First-principles data

CaYPS (P4/mmm) was studied in DFT (PBEsol), where its E_form equals -1.90 eV atom⁻¹.
rhombohedral Hf5CN4 (R-3m) (biaxially strained by -2.4% in the (0001) plane) was studied in DFT (PBEsol), where its lattice strain perpendicular to the (0001) planes equals 2.043 %.